Relaxed structures from a DFT study of Fe on B's site at the As core of the 90° Shockley partial in BAs (F-43m)

They can include metastable forms and reference structures, such as a clean host or a free molecule. Learned potentials proposed many of the starting structures, and made any amorphous part.

The defect in the dipole's cell (As288B287Fe, net moment 2.6 μB), relaxed in r2SCAN:
576
Lattice="16.5858 -16.6472 0.0114 18.557 16.6472 -0.0169 0 0 13.5337" pbc="T T T"
As 17.327 -14.207 0.025
B 19.24 -13.495 0.024
As 13.265 -11.467 0.016
As 19.15 -11.422 0.016
B 15.223 -10.752 0.017
B 21.069 -10.699 0.01
As 9.274 -8.685 0.016
As 15.194 -8.666 0.013
As 21.043 -8.643 0.007
B 17.155 -7.971 0.011
As 17.18 -5.892 0.011
As 22.998 -5.902 0
B 7.259 -5.168 0.011
B 13.262 -5.181 0.007
B 19.145 -5.201 0.006
B 24.946 -5.237 0.015
As 30.679 -3.274 0.019
As 24.997 -3.176 0.022
As 7.195 -3.076 0.003
As 13.343 -3.091 0.007
As 19.233 -3.125 0.006
B 3.223 -2.426 0.026
B 15.357 -2.419 0.008
As 32.402 -0.392 0.008
As 15.575 -0.342 0.02
B 17.559 0.348 0.002
B 0.999 0.352 0.037
As 29.958 2.311 0.017
As 17.786 2.422 0.008
As 6.49 2.49 0.006
As 12.062 2.552 0.022
B 19.771 3.12 0.006
B 31.912 3.097 0.004
B 13.997 3.175 0.007
As 14.075 5.226 0.007
As 19.881 5.196 0.007
As 25.799 5.196 0.047
B 27.813 5.833 0.011
B 16.019 5.897 0.005
B 21.86 5.885 0.011
As 10.251 7.982 -0.009
As 16.056 7.956 0.007
As 21.9 7.97 0.008
B 12.192 8.64 0.012
B 17.996 8.656 0.004
B 23.867 8.669 0.014
As 12.188 10.681 0.029
As 17.983 10.727 0.003
As 23.858 10.762 0.005
B 14.125 11.341 0.009
B 19.919 11.433 0.003
As 19.847 13.509 0.004
B 15.967 14.161 0.003
B 26.937 -2.518 0.114
As 2.997 -0.335 0.067
B 6.746 0.396 0.077
B 25.719 3.121 0.077
B 11.605 0.568 0.295
As 27.289 -0.496 0.47
B 9.951 0.563 0.991
As 9.324 2.541 1.526
B 10.281 -5.127 1.649
As 10.307 -3.007 1.589
As 29.522 -0.585 1.594
B 7.362 5.972 1.642
As 14.4 -14.227 1.711
B 16.328 -13.505 1.713
As 16.229 -11.433 1.707
As 22.039 -11.393 1.692
B 12.243 -10.796 1.707
B 18.167 -10.732 1.706
As 12.23 -8.68 1.699
As 18.135 -8.659 1.702
As 23.933 -8.643 1.676
B 8.285 -7.963 1.711
B 14.206 -7.976 1.705
B 20.078 -7.96 1.699
B 25.876 -7.996 1.693
As 25.879 -5.965 1.701
As 14.229 -5.879 1.705
As 20.099 -5.894 1.697
As 8.292 -5.837 1.697
B 16.212 -5.197 1.703
B 22.05 -5.211 1.693
As 4.249 -3.097 1.719
As 16.298 -3.115 1.706
As 22.124 -3.143 1.692
B 29.726 -2.61 1.711
B 24.077 -2.479 1.707
B 6.206 -2.363 1.729
B 12.387 -2.357 1.681
B 18.288 -2.428 1.697
As 18.484 -0.353 1.689
As 24.257 -0.396 1.678
B 20.485 0.343 1.663
B 33.265 0.337 1.704
B 14.693 0.361 1.723
As 14.896 2.439 1.701
As 20.725 2.416 1.695
As 3.64 2.457 1.708
B 28.843 2.957 1.704
B 16.856 3.122 1.7
B 22.747 3.088 1.702
B 5.519 3.197 1.688
B 11.176 3.304 1.683
As 28.814 5.103 1.695
As 16.961 5.194 1.697
As 22.84 5.182 1.703
As 11.201 5.309 1.691
B 13.14 5.933 1.696
B 18.921 5.891 1.697
B 24.832 5.881 1.738
As 13.159 7.971 1.703
As 18.965 7.967 1.697
As 24.863 7.982 1.715
B 15.096 8.641 1.702
B 20.921 8.668 1.698
As 15.086 10.69 1.706
As 20.913 10.75 1.697
B 17.004 11.409 1.698
B 22.866 11.464 1.698
As 16.937 13.478 1.696
B 18.845 14.197 1.697
As 18.64 16.29 1.709
B 27.81 -5.311 1.751
As 27.81 -3.279 1.793
As 12.729 -0.284 1.766
B 3.971 0.378 1.77
As 26.704 2.331 1.767
As 6.037 -0.264 1.867
B 26.204 0.288 1.978
As 9.848 -0.237 3.026
B 8.349 3.279 3.248
B 9.407 -2.3 3.29
B 23.306 0.308 3.34
B 30.278 0.291 3.331
As 8.328 5.303 3.312
As 17.33 -14.205 3.406
B 19.241 -13.49 3.407
As 13.274 -11.457 3.397
As 19.148 -11.423 3.398
B 15.229 -10.749 3.398
B 21.07 -10.718 3.39
As 9.276 -8.685 3.399
As 15.199 -8.665 3.395
As 21.037 -8.661 3.388
B 11.246 -7.959 3.386
B 17.158 -7.971 3.393
B 22.97 -7.976 3.375
As 17.181 -5.894 3.392
As 22.976 -5.935 3.383
As 11.257 -5.838 3.368
B 24.919 -5.309 3.388
B 13.252 -5.164 3.397
B 19.143 -5.202 3.389
B 7.311 -5.108 3.399
As 24.936 -3.287 3.393
As 30.659 -3.227 3.415
As 13.312 -3.066 3.405
As 19.228 -3.129 3.386
As 7.303 -2.971 3.393
B 3.207 -2.428 3.403
B 15.341 -2.411 3.402
B 21.192 -2.442 3.381
As 21.354 -0.366 3.367
As 32.305 -0.388 3.362
As 2.983 -0.337 3.419
As 15.553 -0.336 3.437
B 17.56 0.349 3.405
B 1.012 0.356 3.4
B 11.789 0.393 3.441
As 17.789 2.422 3.392
As 23.703 2.372 3.413
As 29.96 2.366 3.377
As 12.024 2.481 3.37
As 6.468 2.559 3.394
B 13.972 3.139 3.389
B 19.774 3.117 3.386
B 31.919 3.108 3.378
As 25.828 5.143 3.437
As 14.061 5.206 3.387
As 19.885 5.197 3.387
B 27.83 5.834 3.397
B 16.01 5.882 3.389
B 21.865 5.889 3.39
B 10.249 5.971 3.374
As 16.051 7.945 3.389
As 10.251 7.997 3.385
As 21.909 7.981 3.388
B 12.196 8.638 3.399
B 17.991 8.65 3.388
B 23.882 8.694 3.397
As 12.193 10.672 3.417
As 17.98 10.722 3.387
As 23.885 10.798 3.388
B 14.114 11.368 3.401
B 19.914 11.429 3.387
As 19.839 13.504 3.385
B 15.954 14.172 3.384
B 26.834 -2.585 3.505
B 25.801 3.025 3.475
B 6.928 0.564 3.691
As 26.509 -0.58 3.828
B 8.572 0.557 4.399
As 24.222 -0.554 4.936
As 9.189 2.524 4.926
As 10.295 -3.007 5.039
B 7.369 5.958 5.029
As 14.389 -14.225 5.093
B 16.324 -13.51 5.097
As 16.226 -11.435 5.093
As 22.035 -11.385 5.091
B 12.274 -10.757 5.09
B 18.165 -10.737 5.091
As 12.248 -8.66 5.08
As 18.13 -8.664 5.087
As 23.936 -8.648 5.064
B 8.286 -7.968 5.092
B 14.217 -7.965 5.086
B 20.072 -7.971 5.081
B 25.874 -7.984 5.085
As 25.876 -5.952 5.093
As 14.237 -5.876 5.083
As 20.088 -5.909 5.081
As 8.291 -5.845 5.086
B 27.814 -5.305 5.121
B 16.218 -5.196 5.084
B 22.032 -5.238 5.075
B 10.276 -5.128 5.066
As 22.085 -3.188 5.076
As 4.23 -3.113 5.086
As 16.306 -3.118 5.084
B 24.024 -2.572 5.071
B 29.673 -2.517 5.088
B 6.167 -2.366 5.083
B 12.34 -2.351 5.119
B 18.293 -2.427 5.08
As 18.49 -0.352 5.086
As 29.496 -0.42 5.06
B 20.464 0.348 5.065
B 33.242 0.339 5.056
B 3.857 0.375 5.123
B 14.576 0.368 5.143
As 14.879 2.437 5.089
As 20.719 2.42 5.08
As 3.636 2.463 5.09
B 16.849 3.115 5.081
B 22.735 3.105 5.08
B 28.949 3.078 5.098
B 5.522 3.217 5.091
B 11.126 3.177 5.058
As 11.174 5.237 5.062
As 16.959 5.189 5.08
As 22.837 5.189 5.082
As 28.871 5.167 5.084
B 13.119 5.898 5.079
B 18.919 5.886 5.078
B 24.834 5.872 5.1
As 13.148 7.948 5.085
As 18.964 7.963 5.078
As 24.864 7.977 5.086
B 15.089 8.627 5.079
B 20.919 8.662 5.078
As 15.083 10.681 5.079
As 20.909 10.744 5.076
B 17.001 11.41 5.077
B 22.858 11.456 5.076
As 16.937 13.483 5.074
B 18.849 14.198 5.076
As 18.646 16.292 5.069
As 27.804 -3.273 5.156
As 5.806 -0.283 5.172
As 12.498 -0.261 5.24
As 26.976 2.353 5.164
B 27.544 0.307 5.324
As 8.678 -0.265 6.404
B 9.143 -2.329 6.665
As 21.415 -0.371 6.724
B 23.447 0.311 6.693
B 30.421 0.289 6.727
As 23.732 2.38 6.741
B 8.347 3.258 6.66
As 8.32 5.286 6.716
As 17.328 -14.206 6.792
B 19.241 -13.494 6.791
As 13.278 -11.451 6.786
As 19.15 -11.422 6.784
B 15.231 -10.744 6.787
B 21.068 -10.701 6.778
As 9.278 -8.683 6.785
As 15.199 -8.66 6.781
As 21.04 -8.647 6.775
B 11.252 -7.969 6.77
B 17.158 -7.969 6.78
B 22.977 -7.96 6.759
As 11.271 -5.859 6.751
As 17.179 -5.89 6.778
As 22.99 -5.911 6.768
B 24.937 -5.255 6.784
B 7.26 -5.168 6.777
B 13.263 -5.179 6.775
B 19.143 -5.202 6.775
As 24.97 -3.202 6.793
As 30.655 -3.237 6.761
As 7.196 -3.075 6.77
As 13.344 -3.09 6.775
As 19.227 -3.127 6.774
B 3.225 -2.424 6.792
B 15.357 -2.418 6.775
B 21.197 -2.445 6.765
As 32.369 -0.384 6.752
As 3.002 -0.334 6.832
As 15.573 -0.342 6.788
B 17.557 0.348 6.769
B 1.008 0.354 6.799
B 6.748 0.396 6.845
As 17.784 2.421 6.772
As 29.987 2.361 6.79
As 6.491 2.49 6.773
As 12.061 2.552 6.789
B 25.808 3.028 6.798
B 19.767 3.119 6.767
B 31.931 3.116 6.782
B 13.996 3.175 6.774
As 25.832 5.147 6.778
As 14.074 5.225 6.774
As 19.88 5.195 6.77
B 27.831 5.839 6.773
B 10.248 5.948 6.751
B 16.018 5.894 6.77
B 21.859 5.885 6.77
As 10.251 7.98 6.758
As 16.056 7.952 6.77
As 21.9 7.971 6.77
B 12.193 8.634 6.778
B 17.995 8.655 6.769
B 23.867 8.675 6.771
As 12.188 10.673 6.794
As 17.984 10.726 6.767
As 23.858 10.765 6.767
B 14.114 11.361 6.76
B 19.92 11.433 6.768
As 19.849 13.509 6.768
B 15.954 14.17 6.761
B 26.916 -2.58 6.87
B 11.605 0.568 7.062
As 27.213 -0.581 7.16
B 9.952 0.563 7.759
As 29.51 -0.577 8.328
As 9.324 2.541 8.293
As 23.932 -8.644 8.444
B 10.281 -5.127 8.417
As 10.308 -3.007 8.357
B 12.388 -2.357 8.449
As 24.222 -0.396 8.425
B 20.479 0.344 8.434
B 33.265 0.337 8.442
As 20.724 2.416 8.449
B 22.745 3.091 8.445
B 7.362 5.971 8.409
As 16.937 13.476 8.45
As 14.403 -14.227 8.481
B 16.33 -13.505 8.484
As 16.23 -11.433 8.477
As 22.039 -11.393 8.46
B 12.243 -10.796 8.477
B 18.168 -10.732 8.475
As 12.23 -8.681 8.468
As 18.134 -8.659 8.47
B 8.286 -7.964 8.476
B 14.205 -7.976 8.474
B 20.078 -7.96 8.467
B 25.876 -7.998 8.461
As 25.879 -5.968 8.471
As 14.228 -5.879 8.473
As 20.098 -5.895 8.466
As 8.292 -5.838 8.464
B 27.813 -5.322 8.515
B 16.211 -5.198 8.472
B 22.048 -5.212 8.461
As 4.249 -3.097 8.485
As 16.297 -3.115 8.474
As 22.119 -3.145 8.462
B 29.719 -2.604 8.461
B 24.07 -2.479 8.475
B 6.207 -2.363 8.496
B 18.286 -2.428 8.467
As 18.481 -0.353 8.459
As 12.73 -0.284 8.534
B 3.973 0.378 8.537
B 14.694 0.361 8.492
As 26.696 2.327 8.542
As 14.896 2.439 8.468
As 3.64 2.457 8.476
B 28.848 2.954 8.479
B 16.856 3.121 8.466
B 5.519 3.197 8.455
B 11.176 3.304 8.45
As 28.814 5.101 8.468
As 16.961 5.193 8.463
As 22.839 5.183 8.454
As 11.201 5.309 8.458
B 13.14 5.932 8.464
B 18.921 5.89 8.462
B 24.832 5.878 8.462
As 13.16 7.97 8.47
As 18.965 7.966 8.462
As 24.863 7.98 8.457
B 15.096 8.64 8.458
B 20.921 8.667 8.461
As 15.086 10.689 8.455
As 20.913 10.75 8.461
B 17.004 11.408 8.457
B 22.866 11.464 8.462
B 18.845 14.196 8.456
As 18.64 16.289 8.458
As 27.812 -3.296 8.558
As 6.038 -0.264 8.634
B 26.156 0.285 8.64
As 9.848 -0.237 9.793
B 8.349 3.279 10.015
B 22.973 -7.971 10.142
As 11.256 -5.84 10.137
B 9.406 -2.3 10.057
As 21.364 -0.362 10.137
As 32.33 -0.4 10.096
B 30.307 0.248 10.089
B 23.32 0.316 10.107
As 12.024 2.481 10.138
B 19.777 3.118 10.149
As 8.328 5.302 10.08
B 21.866 5.889 10.15
B 10.249 5.971 10.142
B 14.123 11.347 10.149
As 19.838 13.503 10.148
B 15.964 14.162 10.139
As 17.331 -14.206 10.174
B 19.242 -13.49 10.175
As 13.263 -11.471 10.167
As 19.149 -11.423 10.166
B 15.222 -10.756 10.167
B 21.071 -10.716 10.158
As 9.272 -8.69 10.168
As 15.195 -8.67 10.163
As 21.04 -8.658 10.156
B 11.242 -7.963 10.154
B 17.156 -7.974 10.162
As 17.18 -5.895 10.16
As 22.983 -5.927 10.151
B 24.926 -5.293 10.155
B 13.25 -5.166 10.165
B 19.144 -5.202 10.157
B 7.31 -5.109 10.165
As 24.958 -3.264 10.16
As 30.679 -3.263 10.155
As 13.311 -3.067 10.173
As 19.23 -3.128 10.155
As 7.302 -2.972 10.16
B 3.206 -2.43 10.169
B 15.341 -2.411 10.17
B 21.195 -2.439 10.151
As 2.98 -0.338 10.183
As 15.554 -0.336 10.206
B 17.563 0.349 10.175
B 1.006 0.355 10.16
B 11.789 0.393 10.209
As 29.942 2.323 10.153
As 17.79 2.423 10.157
As 23.669 2.393 10.159
As 6.468 2.559 10.162
B 13.973 3.139 10.157
B 25.709 3.108 10.191
B 31.907 3.091 10.151
As 14.062 5.206 10.155
As 19.886 5.197 10.151
As 25.795 5.186 10.165
B 27.813 5.824 10.16
B 16.011 5.884 10.154
As 16.05 7.947 10.153
As 10.252 7.997 10.153
As 21.909 7.98 10.151
B 12.196 8.638 10.167
B 17.991 8.65 10.153
B 23.883 8.688 10.154
As 12.194 10.672 10.186
As 17.979 10.722 10.151
As 23.885 10.795 10.15
B 19.914 11.428 10.151
B 26.859 -2.556 10.25
As 26.627 -0.51 10.473
B 6.926 0.564 10.459
B 8.57 0.557 11.167
As 24.298 -0.531 11.68
As 9.189 2.524 11.693
As 12.233 -8.678 11.847
As 23.938 -8.644 11.831
B 20.073 -7.968 11.848
As 14.232 -5.883 11.85
As 20.093 -5.905 11.848
B 22.039 -5.228 11.842
B 10.274 -5.129 11.833
As 22.104 -3.175 11.841
As 10.294 -3.007 11.806
B 24.045 -2.544 11.835
B 6.165 -2.367 11.85
B 18.295 -2.427 11.848
As 29.686 -0.607 11.827
B 20.478 0.349 11.837
B 33.242 0.329 11.821
As 20.715 2.422 11.847
B 16.853 3.117 11.848
B 22.721 3.113 11.847
B 11.126 3.177 11.825
As 11.174 5.237 11.829
As 16.96 5.192 11.847
As 22.83 5.195 11.849
B 13.119 5.899 11.846
B 18.922 5.886 11.845
B 7.37 5.961 11.796
As 18.964 7.963 11.845
B 15.091 8.626 11.845
B 20.921 8.66 11.845
As 15.085 10.676 11.845
As 20.908 10.742 11.843
B 17.003 11.406 11.843
B 22.858 11.45 11.843
As 16.939 13.478 11.84
B 18.849 14.196 11.842
As 18.646 16.289 11.831
As 14.386 -14.236 11.859
B 16.321 -13.514 11.864
As 16.224 -11.439 11.86
As 22.036 -11.384 11.858
B 12.245 -10.789 11.857
B 18.164 -10.737 11.858
As 18.131 -8.664 11.854
B 8.282 -7.968 11.858
B 14.207 -7.976 11.853
B 25.875 -7.977 11.852
As 25.881 -5.943 11.86
As 8.29 -5.845 11.853
B 27.814 -5.286 11.889
B 16.215 -5.2 11.851
As 27.819 -3.244 11.922
As 4.228 -3.116 11.853
As 16.306 -3.12 11.852
B 29.747 -2.623 11.853
B 12.339 -2.351 11.886
As 18.498 -0.352 11.856
As 5.802 -0.284 11.939
B 3.851 0.374 11.889
B 14.576 0.368 11.911
As 14.881 2.438 11.857
As 3.636 2.463 11.857
As 26.668 2.491 11.914
B 28.862 2.966 11.861
B 5.522 3.217 11.858
As 28.826 5.111 11.854
B 24.821 5.886 11.865
As 13.148 7.949 11.854
As 24.859 7.983 11.852
As 12.498 -0.261 12.007
Fe 27.814 0.604 12.045
As 8.677 -0.265 13.171
B 9.141 -2.33 13.431
B 8.346 3.259 13.426
B 11.247 -7.972 13.536
B 22.981 -7.953 13.525
As 11.27 -5.861 13.517
B 21.207 -2.44 13.529
As 21.446 -0.368 13.493
B 30.462 0.235 13.518
B 23.503 0.319 13.455
As 23.705 2.401 13.525
As 8.32 5.287 13.482
B 10.248 5.949 13.517
